Calculations on Co₆Fe₃Al₂In (No. 71) with DFT (r2SCAN) yield a cell volume per atom of 12 Å^3/atom. With hybrid DFT (HSE06), we obtain for BeHgSnSe₄ (No. 82) a cell volume per atom of 26 Å^3/atom. With SevenNet-l3i5 (machine-learned potential), we obtain for ScNi4Zn (F-43m) a cell volume per atom of 13 Å^3/atom. Calculations on PbMg₄S₃Se₂ (No. 107) with DFT (r2SCAN) yield a cell volume per atom of 22 Å^3/atom. With DFT (r2SCAN), we obtain for Cs₂RbAgF₆ (No. 225) a cell volume per atom of 21 Å^3/atom. Calculations on SnGe4Se5 (C2/m) with MACE-MPA-0 (machine-learned potential) yield a cell volume per atom of 24 Å^3/atom. Calculations on ZnIn₂SnSb₄ (No. 25) with DFT-PBEsol yield a cell volume per atom of 33 Å^3/atom. With PET-OMat-S (machine-learned potential), we obtain for LuBiC3N6 (R3) a cell volume per atom of 17 Å^3/atom.